1. BiS6Sc2Y (R3): r2SCAN bulk modulus B 75 GPa
2. (1-10) Cu6Ga6Se7Te5 surface (P1): r2SCAN+rVV10 surface energy per unit area 0.52 J m-2
3. Ge2Pb3Se6 (R-3c), interstitial hydrogen atom (H_i): r2SCAN, against HSE06's band edges donor CTL below the CB minimum 0.18 eV, acceptor transition level relative to the valence band maximum 1.16 eV, trap depth of the deepest defect level, relative to the nearest band edge 0.18 eV, formation energy of H_i⁺ at the VBM relative to H2 gas 0.24 eV
4. MnO4Ti (P21212): r2SCAN theoretical energy gap 1.61 eV
5. O4Ti3 (P1): r2SCAN+U elastic shear modulus 81 GPa, tensile modulus 204 GPa
6. RbSc12In11Ta4Se36 (P-6m2): r2SCAN+rVV10 elastic shear modulus 12 GPa, tensile modulus 29 GPa
7. YAc8Sc7O24 (P-1): r2SCAN bulk modulus B 155 GPa
8. AsIn3Te3 (I-43m): HSE06 theoretical lowest direct bandgap 1.33 eV
9. GeNa2O4Zn (Pc): HSE06 theoretical energy gap 4.56 eV
10. CInZr2 (R-3m): r2SCAN average volume per atom 18.4 Å³ per atom
11. AgAs2Ca4LiSe2 (Pmmn): HSE06 average volume per atom 23.7 Å³ per atom
12. MnCo3B4 (Pm), (210) surface, slab: large: r2SCAN r²SCAN adsorption energy of H2O -0.72 eV, r²SCAN adsorption energy of NH3 -1.05 eV, H2O adsorption energy minus NH3 adsorption energy with the r2SCAN meta-GGA functional 0.32 eV
13. BiIn3Te4 (Pm-3m), interstitial hydrogen atom (H_i): r2SCAN+rVV10 change in total magnetic moment of the cell on adding one H atom 0.00 μ_B
14. YNi3Al4O12 (Im-3): r2SCAN elastic shear modulus 145 GPa, tensile modulus 361 GPa
15. AsSSi (Pnna), start: r²SCAN: G0W0 from r2SCAN lowest direct Eg^QP (G0W0 from r2SCAN) 3.65 eV, ΔEg (direct minus fundamental, G0W0 from r²SCAN) 0.23 eV
16. As2Ca3In3Mg3SbSi3 (P31m): r2SCANh formation enthalpy -0.64 eV atom⁻¹
17. GaSBr (Pca21), P on S's site: the study of a defect (r2SCAN+rVV10, against HSE06's band edges) defect formation energy E_f (EF at midgap, most favorable chemical potentials) 0.89 eV
18. Ge3O12Te2 (P21/c): r2SCAN stabilisation energy of the self-trapped hole relative to the delocalised hole 1.12 eV, self-trapped hole level depth 2.58 eV, depth of the self-trapped hole level on O 2.58 eV
19. (10-12) B2Ir9La4 surface (P-3m1): r2SCAN+rVV10 surface energy per unit area 2.22 J m-2
20. Ag2CdSe4Sn (Pc): HSE06 theoretical lowest direct bandgap 1.00 eV, bandgap calculated with spin–orbit coupling (SOC) 0.91 eV
21. Cs3Ga2BTe2S4 (C2/c): r2SCAN+rVV10 formation enthalpy -1.00 eV atom⁻¹
22. (100) Al2AuTi surface (P4/mmm): r2SCAN surface energy per unit area 1.83 J m-2
23. Al4GeO8 (P21/c): r2SCAN formation enthalpy -2.94 eV atom⁻¹
24. (111) K2MoO12Ta2Te surface (C2): r2SCAN surface energy per unit area 0.83 J m-2